First-principles data

a PtAg₈(001) slab (#139) (4.0 Å film) was studied in GGA-PBEsol (remark: doubtful), where its work function equals 4.75 eV.